First-principles data

LDA predicts that monoclinic indium(II) sulfide (InS) in C2/m (remark: doubtful: it includes the strain energy of another functional's geometry) has an E − E(P63/mmc) of -29.64 meV per atom.
PBE gives orthorhombic Ga3Al3NAs5 in Pmm2 (-0.8% (001) biaxial strain) a hole eff. mass (directional harmonic avg.) of 0.142 mₑ, a strain-induced change in total energy of 1.033 meV per atom and an average of the two in-plane principal stresses (tension taken as positive) of -0.971 GPa.
rev-vdW-DF2 predicts that trigonal TaWSSe3 in P3m1 (-3.6% (11-20) biaxial strain) has a DOS near EF (about ±0.2 eV) of 0.418 states/eV per atom, a strain-induced change in total energy of 20.43 meV per atom and an average of the two in-plane principal stresses (tension taken as positive) of -4.612 GPa.
In experiments on unstrained C (diamond), the band gap is 5.47 eV (near room temperature). B3PW91 predicts that 4H diamond (C) in P63/mmc (-0.8% uniaxial strain along [0001]) has a computed E_gap of 6.6 eV.
GFN1-xTB (tight binding) gives monoclinic Ga2AlPAs2 in Cm an average volume per atom of 23 A^3/atom.
r²SCAN gives monoclinic Al2Zr2O7 in C2/m (at a pressure of 8 GPa) a hole eff. mass (directional harmonic avg.) of 1.598 mₑ.
PET-OMat-S (machine-learned potential) predicts that tetragonal MnFeNi4Pd2 in P-4m2 has a compression modulus of 162 GPa.
In the lab, ZrAl (Cmcm) shows a density of 5.02 g/cm³ (X-ray density, Guinier X-ray diffraction). r²SCAN gives tetragonal ZrAl in P4/mmm a mass per unit volume of 5.112 g/cm3, a mean nearest-neighbor separation of 2.990 angstrom, a cell parameter a of 3.039 angstrom, a c of 4.159 angstrom and a mean bond length between the Zr site and its 12 nearest neighbours of 3.006 angstrom.
PBE+D3(BJ) predicts that hexagonal ScNbAs2Cl2 in P-6m2 has an average volume per atom of 20 A^3/atom.
PBEsol predicts that monoclinic Na2Sb2TeSe3 in Pm (-3% (001) biaxial strain) has a wavenumber of the lowest-lying optical phonon at the Brillouin zone centre (negative if imaginary) of 40.23 cm-1.
LDA gives trigonal In2B4NSb5 in P3m1 a formation energy from the elements of 0.5 eV/atom.
rev-vdW-DF2 gives trigonal W4SeTe7 in P3m1 (remark: doubtful) a c of 27.98 angstrom.